Simulation summary

Q: What does rev-vdW-DF2 give for a neutral Ge-on-Ga antisite defect in GaGe2SbTe5 (P3m1) (36-atom cell)?
A: The density of states within about 0.4 eV of the Fermi energy is 0.354 states/eV per atom.

Task: estimate the PBEsol result for Si-site As (6-fold site) in Ge2IrNi3Si2 (Pm) (12.5% As).
Answer: density of states within about 0.4 eV of the Fermi energy 0.311 states/eV per atom